GeH/antimonene heterobilayer; r²SCAN+rVV10 with HSE06 band edges; CBM of GeH relative to antimonene: 0.240 eV
CdBr$_{2}$/ZrS$_{3}$ heterobilayer; r²SCAN+rVV10 with HSE06 band edges; CBM of CdBr$_{2}$ relative to ZrS$_{3}$: 1.08 eV
BiOCl/MoSeTe heterobilayer; r²SCAN+rVV10 with HSE06 band edges; CBM of BiOCl relative to MoSeTe: -1.29 eV
HgI2 on MgAl2Se4; r²SCAN+rVV10 with HSE06 band edges; CBM of HgI$_{2}$ relative to MgAl$_{2}$Se$_{4}$: -0.629 eV